optB88-vdW//rev-vdW-DF2 predicts that the reaction 3 [MoF5]2(g) → Mo(s) + 5 MoF6(g) (remark: this method missed its lab check, putting depositions too far uphill) has an electronic energy change of the reaction, ΔE of 0.30 eV, a ΔG_rxn (200 °C, each gas at 1 bar) of -0.54 eV, a ΔG_rxn (300 °C, each gas at 1 bar) of -0.69 eV and a ΔG_rxn (400 °C, each gas at 1 bar) of -0.83 eV. optB88-vdW//rev-vdW-DF2 predicts that the reaction Ru(acac)2(CO)2(g) → Ru(s) + 3 C2H2(g) + 6 CO(g) + 4 H2(g) (acac: acetylacetonate) (remark: this method missed its lab check, putting depositions too far uphill) has an electronic energy change of the reaction, ΔE of 15.30 eV, a ΔG_rxn (200 °C, each gas at 1 bar) of 5.28 eV, a ΔG_rxn (300 °C, each gas at 1 bar) of 3.51 eV and a ΔG_rxn (400 °C, each gas at 1 bar) of 1.75 eV. RPBE//rev-vdW-DF2 gives the reaction RhCl(PF3)2(g) + 1/3 Al(CH3)3(g) → Rh(s) + 1/3 AlCl3(g) + 2 PF3(g) + 1/2 C2H6(g) (remark: this method missed its lab check, putting depositions too far uphill) an electronic energy change of the reaction, ΔE of -1.16 eV, a ΔG_rxn (200 °C, each gas at 1 bar) of -2.15 eV, a ΔG_rxn (300 °C, each gas at 1 bar) of -2.34 eV and a ΔG_rxn (400 °C, each gas at 1 bar) of -2.52 eV.